Computed values

The Ta_{Zr} defect in hexagonal ZrTi5 [P-6m2, no. 187] (1 out of 4) was studied in GGA-PBEsol, where its substitution energy equals 0.3 eV.
Within r²SCAN, the Cd_{In} defect in rhombohedral ordered In0.5Ga0.5S [R3m, no. 160] (1 out of 7) (remark: doubtful: it includes the strain energy of another functional's geometry) is found to have a substitution energy of 1.2 eV.
Within LAK, the S_{O} defect (site 2 of 3) in beta-Li3PO4 (1 out of 16) (remark: doubtful: it includes the strain energy of another functional's geometry) is found to have a substitution energy of 4.0 eV.
The Ga_{Hg} defect (site 1 of 4) in orthorhombic ordered Cd0.25Hg0.75Te [Pmm2, no. 25] (1 out of 12) was studied in r²SCAN+D3(BJ) (remark: doubtful), where its substitution energy equals 0.0 eV.
The In_{Sn} defect in trigonal AuCuSnBi [P3m1, no. 156] (1 out of 9) was studied in PBE+D3 (remark: doubtful: it includes the strain energy of another functional's geometry), where its substitution energy equals -0.2 eV.
The Sb_{Si} defect (site 2 of 2) in 4H-SiC [P63mc, no. 186] (1 out of 16) was studied in PET-MAD-S 1.6 (machine-learned potential), where its substitution energy equals 3.8 eV.
Within DFT-LDA, W substituting for Mo in Li2HfMoO6 [R3] (1 in 4) (remark: doubtful: it includes the strain energy of another functional's geometry) is found to have a substitution energy of -1.1 eV.
Within r²SCAN+rVV10, the Bi_{Sn} defect in trigonal ordered Sn0.2Si0.8C [P3m1, no. 156] (1 out of 4) (remark: doubtful: it includes the strain energy of another functional's geometry) is found to have a substitution energy of 3.2 eV.